Simulation summary

r2SCAN predicts that NaCaCuSi (Pmmn, orthorhombic) has an enthalpy of formation of -0.14 eV/atom.